Q: What does r2SCAN+SOC give for a Pt-on-Ir substitution in D019 Ir3Mo (substituted fraction x = 1/18)?
A: The average DOS within approximately ±0.4 eV of the Fermi level is 0.661 states/eV per atom.

Task: estimate the MVS result for a neutral vacant Cu site in CuZr4P (P4/mcc, tetragonal) (supercell of 24 atoms).
Answer: average DOS within approximately ±0.4 eV of the Fermi level 0.795 states/eV per atom

Task: estimate the DFT (r2SCAN) result for Mo4W3Nb2 (P-3m1, trigonal).
Answer: formation energy per atom -0.10 eV/atom

Task: estimate the hybrid DFT (HSE06) result for bixbyite Y2O3.
Answer: a 10.59 angstrom
When Y2O3 (Ia-3) is measured, a = 10.607 Å (cubic).

Task: estimate the hybrid DFT (HSE06) result for a neutral Cu antisite on the Ni site (site 3 of 3) in Sn2CuAu2Ni3 (Pm, monoclinic) (supercell of 32 atoms).
Answer: average DOS within approximately ±0.4 eV of the Fermi level 0.353 states/eV per atom

Task: estimate the DFT-PBEsol result for a neutral vacant Cr site (8-fold site) in RuCr8 (I4/mmm, tetragonal) (supercell of 27 atoms).
Answer: average DOS within approximately ±0.4 eV of the Fermi level 0.945 states/eV per atom

Task: estimate the r2SCAN+D4 result for a neutral vacant Ca site in CaSr2SbBr3 (P4/mmm, tetragonal) (supercell of 28 atoms) (remark: doubtful: the moment doesn't fit the electron count, so bands are partly filled on this k-mesh).
Answer: total spin moment ms of the cell 1.333 μB and highest spin magnetic moment among all atomic sites 0.295 μB

Q: What does DFT (r2SCAN) give for the (100) surface plane of Mo2W3V3 (Immm, orthorhombic) (slab thickness = 4.6 Å)?
A: The surface energy is 3.63 J/m^2.